Computed values

| crystal | space group | case | functional | remark | result |
|---|---|---|---|---|---|
| α-Al$_{2}$O$_{3}$ | - | cobalt incorporated on the aluminum sublattice, charge -1, spin 3/2, about C3 symmetry, nucleus: O with 3 Al at 1.81 to 1.93 Å and 1 Co at 2.14 Å, 2.14 Å from the atom with the most spin, mean of 3 alike | r2SCAN on HSE06 geometries | in a test radical the isotropic part was over 25% off the all-electron value | isotropic part of the ¹⁷O hyperfine tensor -13.3 MHz; axial component of the ¹⁷O hyperfine tensor, (A∥ − A$_{iso}$)/2 -3.23 MHz |
| tetragonal SrTiO3 | I4/mcm | Zn on Ti's site, charge -1, spin 1/2, about C1 symmetry, nucleus: O with 1 Ti at 1.83 Å, 1 Zn at 2.06 Å and 3 Sr at 2.60 to 2.81 Å, 3.04 Å from the atom with the most spin | HSE06 hybrid DFT | this charge is never the stable one; some of the distortion may be the host's own | isotropic part of the ¹⁷O hyperfine tensor -5.46 MHz; axial component of the ¹⁷O hyperfine tensor, (A∥ − A$_{iso}$)/2 -3.27 MHz; e²qQ/h for ¹⁷O -1.20 MHz; η$_{EFG}$ 0.31; Voronoi spin population of the atom 0.018 electrons; s-projected spin magnetization within the atom's PAW sphere 0.001 electrons |
| m-HfO$_{2}$ | - | tungsten incorporated on the hafnium sublattice paired with sulfur incorporated on the oxygen sublattice, charge +1, spin 1/2, on the O site with 4 Hf at a mean 2.20 Å, about C1 symmetry, nucleus: O with 1 W at 1.95 Å and 2 Hf at 2.10 Å, 1.95 Å from the atom with the most spin | PBEsol on HSE06 geometries | - | isotropic part of the ¹⁷O hyperfine tensor 1.01 MHz; axial component of the ¹⁷O hyperfine tensor, (A∥ − A$_{iso}$)/2 -4.92 MHz; Voronoi spin population of the atom 0.037 electrons |
| ordered Hf$_{0.5}$Zr$_{0.5}$O$_{2}$ | Pc, No. 7 | hydrogen at an interstitial site paired with titanium incorporated on the hafnium sublattice, polar orthorhombic phase, Hf and Zr in alternate (001) planes, charge -3, spin 1, about C1 symmetry, nucleus: O with 2 Zr at 2.05 to 2.33 Å, 1 H at 2.15 Å, 1 Hf at 2.17 Å and 1 Ti at 2.26 Å, 2.26 Å from the atom with the most spin | r2SCAN on HSE06 geometries | in a test radical the isotropic part was over 25% off the all-electron value | isotropic part of the ¹⁷O hyperfine tensor 0.28 MHz; axial component of the ¹⁷O hyperfine tensor, (A∥ − A$_{iso}$)/2 -0.44 MHz |
| monoclinic ZrO$_{2}$ | - | nitrogen incorporated on the oxygen sublattice paired with magnesium incorporated on the zirconium sublattice, charge +2, spin 1/2, on the O site with 3 Zr at a mean 2.09 Å, about C1 symmetry, nucleus: O with 1 N at 1.31 Å and 2 Zr at 2.17 to 2.47 Å, 1.31 Å from the atom with the most spin | r2SCAN on HSE06 geometries | in a test radical the isotropic part was over 25% off the all-electron value | isotropic part of the ¹⁷O hyperfine tensor -31.4 MHz; axial component of the ¹⁷O hyperfine tensor, (A∥ − A$_{iso}$)/2 -37.3 MHz |
| rutile TiO$_{2}$ | - | nickel incorporated on the titanium sublattice, charge +1, spin 1/2, about C1 symmetry, nucleus: O with 1 Ni at 1.85 Å and 2 Ti at 1.93 to 2.00 Å, 3.71 Å from the atom with the most spin | r2SCAN on HSE06 geometries | this charge is never the stable one; the ground state is unsure; in a test radical the isotropic part was over 25% off the all-electron value | isotropic part of the ¹⁷O hyperfine tensor 2.69 MHz; axial component of the ¹⁷O hyperfine tensor, (A∥ − A$_{iso}$)/2 4.27 MHz |
| quartz (SiO$_{2}$) | P3$_{2}$21, No. 154 | sodium at an interstitial site paired with aluminum incorporated on the silicon sublattice, charge -1, spin 1/2, about C1 symmetry, nucleus: O with 2 Si at 1.59 to 1.78 Å and 1 Na at 2.39 Å, 1.78 Å from the atom with the most spin | PBEsol on HSE06 geometries | this charge is never the stable one | isotropic part of the ¹⁷O hyperfine tensor -123 MHz; axial component of the ¹⁷O hyperfine tensor, (A∥ − A$_{iso}$)/2 -15.7 MHz; e²qQ/h for ¹⁷O -3.71 MHz; Voronoi spin population of the atom 0.125 electrons |
| zincite (ZnO) | - | technetium incorporated on the zinc sublattice, charge +2, spin 1/2, about Cs symmetry, nucleus: O with 1 Tc at 1.84 Å and 3 Zn at 2.08 to 2.19 Å, 1.84 Å from the atom with the most spin | DD-PBE0 on HSE06 geometries | the ground state is unsure | isotropic part of the ¹⁷O hyperfine tensor -4.92 MHz; axial component of the ¹⁷O hyperfine tensor, (A∥ − A$_{iso}$)/2 -15.4 MHz; e²qQ/h for ¹⁷O 3.19 MHz; Voronoi spin population of the atom 0.087 electrons |
| Mg1 O1 | Fm$\bar{3}$m, No. 225 | technetium incorporated on the magnesium sublattice, charge 0, spin 1/2, about D4h symmetry, nucleus: O with 6 Mg at 2.09 to 2.10 Å, 4.7 Å from the atom with the most spin, mean of 8 alike | r2SCAN on HSE06 geometries | in a test radical the isotropic part was over 25% off the all-electron value | isotropic part of the ¹⁷O hyperfine tensor -0.71 MHz; axial component of the ¹⁷O hyperfine tensor, (A∥ − A$_{iso}$)/2 -0.24 MHz |
| beta-Ga$_{2}$O$_{3}$ | - | lithium incorporated on the gallium sublattice paired with hafnium incorporated on the gallium sublattice, charge +1, spin 1, on the Ga site with 4 O at a mean 1.84 Å and the Ga site with 6 O at a mean 2.00 Å, about C1 symmetry, nucleus: O with 1 Li at 1.94 Å and 2 Ga at 2.01 to 2.02 Å, with the most spin | HSE06 hybrid DFT | - | isotropic part of the ¹⁷O hyperfine tensor -24.2 MHz; axial component of the ¹⁷O hyperfine tensor, (A∥ − A$_{iso}$)/2 -67.1 MHz; e²qQ/h for ¹⁷O -14.8 MHz; η$_{EFG}$ 0.21; Voronoi spin population of the atom 0.924 electrons; s-projected spin magnetization within the atom's PAW sphere 0.013 electrons |
| cubic Y$_{2}$O$_{3}$ | Ia$\bar{3}$, No. 206 | vacancy on the oxygen sublattice paired with nitrogen incorporated on the oxygen sublattice, charge +2, spin 1/2, about C1 symmetry, nucleus: O with 4 Y at 2.24 to 2.34 Å, 3.23 Å from the atom with the most spin | r2SCAN on HSE06 geometries | in a test radical the isotropic part was over 25% off the all-electron value | isotropic part of the ¹⁷O hyperfine tensor -1.92 MHz; axial component of the ¹⁷O hyperfine tensor, (A∥ − A$_{iso}$)/2 -1.81 MHz |
| α-quartz GeO2 | P3121 | N on O's site next to interstitial H, charge +1, spin 1/2, about C1 symmetry, nucleus: O with 2 Ge at 1.73 to 1.75 Å, 2.77 Å from the atom with the most spin | DD-PBE0 on HSE06 geometries | - | isotropic part of the ¹⁷O hyperfine tensor -5.45 MHz; axial component of the ¹⁷O hyperfine tensor, (A∥ − A$_{iso}$)/2 -3.93 MHz; e²qQ/h for ¹⁷O -7.55 MHz; Voronoi spin population of the atom 0.018 electrons |
| c-In$_{2}$O$_{3}$ | - | nitrogen incorporated on the oxygen sublattice paired with gallium incorporated on the indium sublattice, charge 0, spin 1/2, on the In site with 6 O at a mean 2.19 Å, about C1 symmetry, nucleus: O with 4 In at 2.15 to 2.22 Å, 2.88 Å from the atom with the most spin | r2SCAN on HSE06 geometries | in a test radical the isotropic part was over 25% off the all-electron value | isotropic part of the ¹⁷O hyperfine tensor -9.10 MHz; axial component of the ¹⁷O hyperfine tensor, (A∥ − A$_{iso}$)/2 -6.15 MHz |
| rutile SnO$_{2}$ | - | scandium incorporated on the tin sublattice, charge +1, spin 1, about C2v symmetry, nucleus: O with 2 Sn at 2.06 Å and 1 Sc at 2.08 Å, 2.9 Å from the atom with the most spin, mean of 2 alike | PBEsol on HSE06 geometries | not a gapped ground state in this method | isotropic part of the ¹⁷O hyperfine tensor -1.36 MHz; axial component of the ¹⁷O hyperfine tensor, (A∥ − A$_{iso}$)/2 -3.78 MHz; e²qQ/h for ¹⁷O 4.31 MHz; Voronoi spin population of the atom 0.066 electrons |